Simulation summary

[HSE06 ΔSCF on r2SCAN+rVV10 geometries] α-cristobalite SiO2(101) surface with 4.9 single silanol groups per nm², Sr atom (bonded to 10 C, and to 2 O of the surface) of intact adsorbed Sr(C5Me5)2, 0.61 nm⁻² coverage (remark: its lab check passed, but had no case like this; its calibration, in a metal, may not carry over; at best metastable, as a reacted form is lower): Sr 3d5/2 BE (vs. E_vac of the adsorbate-free surface, one-point calibration to experiment) = 138.49 eV